DFT results

Compound, Method, Remark, "Apparent barrier along the proposed path, referenced to the gas-phase reactant [eV]"
"HCl_ads → Cl_ads + H_ads on NiAl(100), Al-terminated", rev-vdW-DF2, "this method missed its lab check; probably too high; no saddle, as the path falls straight to the products; a reactant or product has no intact minimum", -0.52